DFT results

| formula | symmetry | system | method | result | expt. |
|---|---|---|---|---|---|
| tetragonal CaSiB3 | P4/mbm | - | DFT-r2SCAN | ρ 2.61 g/cm³; E_hull (compound itself excluded from the hull) 56 meV/atom; energy of cohesion 5.47 eV atom⁻¹; density of states at the Fermi level 0.10 per eV per atom | - |
| trigonal ordered Hg0.5Cd0.5Se | P3221 | - | r2SCAN+rVV10 | average volume per atom 25.6 Å3/atom | - |
| Li3Tl3Br10 | P-1 | - | r2SCAN+rVV10 | average volume per atom 27.8 Å3/atom | - |
| orthorhombic Y2B3C5 | Pmc21 | - | DFT-PBE | ρ 4.37 g/cm³; energy of cohesion 7.03 eV atom⁻¹; density of states at the Fermi level 0.21 per eV per atom | - |
| LiPdH | P4/mmm | - | derived from r2SCAN and from the RPA on formation and cohesion (on PBE's orbitals) | random-phase approximation (RPA) correction to the energy of formation 0.04 eV atom⁻¹ | - |
| hexagonal Mn3Si | P63/mmc | - | DFT-PBE | G 68 GPa; tensile modulus 182 GPa | - |
| orthorhombic BeCl2 | Fdd2 | nonmagnetic calculation | DFT-PBE | ΔHf -1.46 eV atom⁻¹ | BeCl2 (α): formation enthalpy -117.1 kcal/mol (298 K) |
| LiCo2AlO4 | P-42m | - | r2SCAN+U | ρ 4.10 g/cm³ | - |